DFT results

CaRh3Ga2 (P6/mmm) was studied in r²SCAN, where its minimum eigenvalue of the electron-phonon resistivity tensor ρe-ph at room temperature equals 8.35 micro-ohm cm, its ratio of the largest to the smallest principal resistivity equals 8.73, its phonon-limited resistivity at 77 K from the Ziman formula (r2SCAN) equals 4.22 micro-ohm cm, its temperature coefficient of the phonon-limited resistivity at room temperature in r2SCAN equals 0.346 % per K, its Drude relaxation time at room temperature (r2SCAN) equals 8.5 fs and its Drude plasma frequency calculated with r2SCAN equals 5.32 eV.
Within Meep, on r²SCAN, triclinic Ba2Ta5Nb10O32 (P1) (gap: HSE06, wavelength: 248, period: 100, width: 30, height: 150) is found to have a WGP ER (λ = 248 nm) of 41.8 dB and a wire-grid transmittance T at λ = 248 nm of 40 %.
Within r²SCAN, monoclinic AcRh3O6 (C2/m) is found to have a total magnetic moment per atom of 0.00 μB/atom.
cubic Ag3VSe4 (P-43m) was studied in r²SCAN+rVV10, where its crystallographic density Dx equals 5.07 g/cm3, its E_compound − E_competing phases equals 63 meV/atom and its cohesive energy of the solid equals 3.47 eV/atom.
Within r²SCAN+rVV10, monoclinic Ag3Ru5Te10 (P21/c) is found to have a shear modulus of 34 GPa and an E of 92 GPa.
Zr2TiO3 (P-62m) was studied in r²SCAN+U, where its E_f equals -2.81 eV/atom.
Within r²SCAN+rVV10, Ge2Te3 (R-3) is found to have a bulk elastic modulus of 18 GPa.
Within r²SCAN, cubic CuNi2O4 (Fd-3m) is found to have a crystallographic density Dx of 6.09 g/cm3, an E_compound − E_competing phases of -15 meV/atom, a cohesive energy of the solid of 4.51 eV/atom and an electronic density of states at the Fermi level N(EF) of 0.62 per eV per atom.
Within r²SCAN, K2Au3S2I (R-3m) is found to have a shear modulus of 5 GPa and an E of 14 GPa.
Within r²SCAN, Sc3Ti4N7 (R3) is found to have an Ep,mid/Ep,max of the three principal plasma energies of 0.92, a solar absorptivity of a planar surface of 41 %, a daylight transmittance at a film thickness of 10 nm of 78 %, a −ε′/ε″ (633 nm) of 0.93, a reflectance at 633 nm of 49 % and a difference in reflectivity between polarization directions at a wavelength of 633 nm of 7 points.
monoclinic MoO2Br2 (Cm) was studied in r²SCAN, where its calculated min. direct gap equals 1.56 eV.
cubic RhCu3Be4 (Im-3m) was studied in r²SCAN, where its bulk elastic modulus equals 171 GPa.